TaTiAl10 (R-3), -0.5% biaxial strain in the (11-20) plane by EAM (force field) (remark: doubtful: it relaxed to a cell whose proportions differ from the given one's by over 8%) => E(ε) − E(0) 0.222 meV per atom, avg. in-plane stress (+ = tension) -0.435 GPa
Cu3RuF7 (copper ruthenium fluoride) (Cm) by DFT (r2SCAN) (remark: doubtful: it includes the strain energy of another functional's geometry) => ΔH<sub>f</sub> -1.56 eV/atom
Co<sub>3</sub>CuAl<sub>4</sub> intermetallic (P2/m), +1.2% axial strain in the [001] direction by DFT (r2SCAN) => density of states N(E) averaged over approximately E<sub>F</sub> ± 0.2 eV 0.496 states/eV per atom, E(ε) − E(0) 1.347 meV per atom, uniaxial stress (tension positive) 3.115 GPa
LaCdIn intermetallic (P6<sub>3</sub>mc) by PBEsol+D3(BJ) => density of states N(E) averaged over approximately E<sub>F</sub> ± 0.2 eV 0.178 states/eV per atom